Simulation summary

Within PET-MAD-S 1.6 (machine-learned potential), orthorhombic Al4PAs2Sb (No. 25) (remark: without LO-TO splitting) is found to have an ω_max(Γ) of 408 cm-1.

Within DFT (PBEsol), rhombohedral BiTeF (No. 166) (remark: without LO-TO splitting) is found to have an ω_max(Γ) of 371 cm-1.

Within Stillinger-Weber (force field), rhombohedral Cd4Zn3S6Se (No. 160) (at 4 GPa) (remark: without LO-TO splitting) is found to have an ω_max(Γ) of 479 cm-1.

Within HSE06 hybrid DFT, cubic MnNi7 (No. 225) (remark: without LO-TO splitting) is found to have an ω_max(Γ) of 313 cm-1.

Within MACE-MPA-0+D3(BJ) (machine-learned potential), fluorite-type SrCl2 (No. 225) (-1.6% uniaxial strain along [110]) (remark: without LO-TO splitting) is found to have an ω_max(Γ) of 185 cm-1.

tetragonal CsLiZnTe2 (No. 119) was studied in PET-OMAD-S (machine-learned potential) (remark: without LO-TO splitting), where its ω_max(Γ) equals 333 cm-1.

tetragonal Y4HfRu (No. 123) was studied in PET-MAD-S 1.6 (machine-learned potential) (remark: without LO-TO splitting), where its ω_max(Γ) equals 192 cm-1.

monoclinic ordered WGe0.5Si1.5 (No. 5) was studied in MACE-MPA-0 (machine-learned potential) (remark: without LO-TO splitting), where its ω_max(Γ) equals 354 cm-1.

Hg2ZnSSe2 (P3m1) was studied in r2SCAN meta-GGA (remark: without LO-TO splitting), where its ω_max(Γ) equals 314 cm-1.

InGa2AlSb2As2 (Cm) was studied in PBE0+SOC (remark: without LO-TO splitting), where its ω_max(Γ) equals 341 cm-1.

tetragonal Co2RhAl (No. 123) was studied in r2SCAN meta-GGA (remark: without LO-TO splitting), where its ω_max(Γ) equals 325 cm-1.

cubic TiNH (No. 216) was studied in r2SCAN meta-GGA (remark: without LO-TO splitting), where its ω_max(Γ) equals 1132 cm-1.

Within r2SCAN meta-GGA, trigonal SrAg2Se2 (No. 164) (on the lattice of SrAg2S2) (remark: without LO-TO splitting) is found to have an ω_max(Γ) of 189 cm-1.

rhombohedral SrI2 (No. 166) was studied in HSE06+D3 (remark: without LO-TO splitting), where its ω_max(Γ) equals 133 cm-1.

Within rVV10, rhombohedral F (No. 166) (at 4.5 GPa) (remark: without LO-TO splitting) is found to have an ω_max(Γ) of 891 cm-1.

Co2FeAl (Fm-3m) (-2% biaxial strain in the (001) plane) was studied in SevenNet-0 (machine-learned potential) (remark: without LO-TO splitting), where its ω_max(Γ) equals 323 cm-1.